Simulation summary

AgNa2Cl [Cmcm, #63] by HSE => theoretical band gap 0.00 eV
RuCrV6 [Cmmm, #65], at 5 gigapascals by HSE => theoretical band gap 0.00 eV
thortveitite-type In2Ge2O7 by HSE => theoretical band gap 3.90 eV; vs experiment: band gap 4.43 eV
Au4TaMg3 [P4/mmm, #123] by PBEsol+SOC => theoretical band gap 0.00 eV
GeC [R-3m, #166] by PBEsol+D3(BJ)+SOC => theoretical band gap 0.42 eV
In5Al3Pd2Ce [Cm, #8] by HISS => theoretical band gap 0.00 eV
SO2Cl2 [Fdd2] by r2SCAN+D3(BJ) => theoretical band gap 4.40 eV
K2CaSe2 [P-3m1, #164], ε_biax = -0.8% in the (10-10) plane by RS-DDH => theoretical band gap 3.48 eV